First-principles data

Formula  Symmetry  System  Theory  Remark  ΔE_B(P 2p) relative to the perfect crystal [eV]  Initial-state component of the phosphorus 2p XPS chemical shift, referenced to the defect-free host [eV]  Final-state contribution to the P 2p core-level shift relative to the perfect crystal [eV]
zinc-blende InP  F-43m  Mg on In's site next to O on P's site, charge 0, atom: P with 3 In at 2.53 to 2.56 Å and 1 Mg at 2.57 Å, 2.6 Å from the defect  r2SCAN ΔSCF  such values missed their lab check, which had only other elements; one k-point can split like atoms by about 0.3 eV  -0.36  -0.42  0.06